Calculated properties

binary-encounter-Bethe (BEB) theory on G0W0 levels//ωB97X-D3(BJ) run on gaseous NiCl2(NMe3), name: dichloro(trimethylamine)nickel (remark: not checked against measurements) finished: total electron-impact ionization cross section at 100 eV = 20.3 Å², total electron-impact ionization cross section at 200 eV = 16.8 Å², total electron-impact ionization cross section at 500 eV = 10.3 Å², total electron-impact ionization cross section at 1000 eV = 6.38 Å²
binary-encounter-Bethe (BEB) theory on G0W0 levels//ωB97X-D3(BJ) run on gaseous Ge(SiMe3)Cl3, name: trichloro(trimethylsilyl)germane (remark: not checked against measurements) finished: total electron-impact ionization cross section at 100 eV = 25.0 Å², total electron-impact ionization cross section at 200 eV = 19.1 Å², total electron-impact ionization cross section at 500 eV = 10.8 Å², total electron-impact ionization cross section at 1000 eV = 6.48 Å²
binary-encounter-Bethe (BEB) theory on G0W0 levels//ωB97X-D3(BJ) run on gaseous PH2(SiH3), name: (silyl)phosphine (remark: not checked against measurements) finished: total electron-impact ionization cross section at 100 eV = 8.57 Å², total electron-impact ionization cross section at 200 eV = 6.26 Å², total electron-impact ionization cross section at 500 eV = 3.43 Å², total electron-impact ionization cross section at 1000 eV = 2.02 Å²
binary-encounter-Bethe (BEB) theory on G0W0 levels//ωB97X-D3(BJ) run on gaseous AsCl2(SH), name: dichloro(sulfanyl)arsine (remark: not checked against measurements) finished: total electron-impact ionization cross section at 100 eV = 14.0 Å², total electron-impact ionization cross section at 200 eV = 10.5 Å², total electron-impact ionization cross section at 500 eV = 5.87 Å², total electron-impact ionization cross section at 1000 eV = 3.49 Å²
binary-encounter-Bethe (BEB) theory on G0W0 levels//ωB97X-D3(BJ) run on gaseous CrO2(OH), name: hydroxodioxochromium (remark: not checked against measurements) finished: total electron-impact ionization cross section at 100 eV = 8.36 Å², total electron-impact ionization cross section at 200 eV = 7.40 Å², total electron-impact ionization cross section at 500 eV = 4.77 Å², total electron-impact ionization cross section at 1000 eV = 3.01 Å²
binary-encounter-Bethe (BEB) theory on G0W0 levels//ωB97X-D3(BJ) run on gaseous SbH2F, name: fluorodihydridoantimony (remark: not checked against measurements) finished: total electron-impact ionization cross section at 100 eV = 5.98 Å², total electron-impact ionization cross section at 200 eV = 4.78 Å², total electron-impact ionization cross section at 500 eV = 2.83 Å², total electron-impact ionization cross section at 1000 eV = 1.72 Å²
binary-encounter-Bethe (BEB) theory on G0W0 levels//ωB97X-D3(BJ) run on gaseous SiMe2(OH)2, name: dihydroxydimethylsilane (remark: not checked against measurements) finished: total electron-impact ionization cross section at 100 eV = 12.9 Å², total electron-impact ionization cross section at 200 eV = 10.5 Å², total electron-impact ionization cross section at 500 eV = 6.24 Å², total electron-impact ionization cross section at 1000 eV = 3.80 Å²
binary-encounter-Bethe (BEB) theory on G0W0 levels//ωB97X-D3(BJ) run on gaseous SiHBr2I, name: dibromoiodosilane (remark: not checked against measurements) finished: total electron-impact ionization cross section at 100 eV = 15.7 Å², total electron-impact ionization cross section at 200 eV = 11.5 Å², total electron-impact ionization cross section at 500 eV = 6.33 Å², total electron-impact ionization cross section at 1000 eV = 3.74 Å²